Hf₂ZrSn₂Te₁₀ (P3̄m1); r2SCAN meta-GGA; density of states within about 0.4 eV of the Fermi level 0.267 states/eV per atom
Zr₂TiPd₂Ni₂As₄ (Pm), +1.5% biaxial strain in the (001) plane; r2SCAN meta-GGA; lattice constant a 6.557 Å; lattice constant b 3.894 Å; lattice constant c 7.290 Å; density 7.676 g/cm³; mean distance to the nearest neighbour 2.481 Å; shortest distance from Ni to its first shell of neighbours 2.379 Å
ordered Sn₀.₁₈₇₅Ge₀.₇₅Si₀.₀₆₂₅ (R3m), +1.6% biaxial strain in the (0001) plane; r2SCAN meta-GGA (remark: doubtful); energy relative to the unstrained cell 5.636 meV/atom
NbMoCo₆ (P6̄m2); LAK; density of states within about 0.2 eV of the Fermi level 0.885 states/eV per atom
PbZn₄Se₅ (I4/mmm); r2SCAN meta-GGA; volume 21.2 Å³/atom
Ti4GeC2P (P-6m2), -0.5% uniaxial strain along [11-20]; PET-MAD-S 1.6 (machine-learned potential); energy relative to the unstrained cell 0.228 meV/atom; uniaxial stress, positive in tension -1.116 GPa
ordered Sn₀.₅Ge₀.₁₂₅Si₀.₃₇₅ (P3m1), at 2 GPa; HSE06 hybrid DFT; density of states within about 0.2 eV of the Fermi level 0.158 states/eV per atom
Ti₄PtNiAl₆ (Imm2); r2SCAN meta-GGA; lattice constant a 3.886 Å; lattice constant b 3.907 Å; lattice constant c 23.79 Å; density 5.582 g/cm³; mean distance to the nearest neighbour 2.720 Å
Sr₂TaO₄ (I4/mmm); r2SCAN meta-GGA; lattice constant a 4.024 Å; lattice constant c 12.65 Å; density 6.811 g/cm³; mean distance to the nearest neighbour 2.142 Å
CoPtNiSi₃ (Pmm2); HSE06 hybrid DFT; density of states within about 0.2 eV of the Fermi level 0.385 states/eV per atom
MoTa2W5 (Pm); HSE06 hybrid DFT; density of states within about 0.2 eV of the Fermi level 0.262 states/eV per atom
TaTiNb4Ge4 (P4/m), +2.25% biaxial strain in the (110) plane; r2SCAN meta-GGA; density of states within about 0.2 eV of the Fermi level 0.508 states/eV per atom; energy relative to the unstrained cell 16.47 meV/atom; mean in-plane stress, positive in tension 7.008 GPa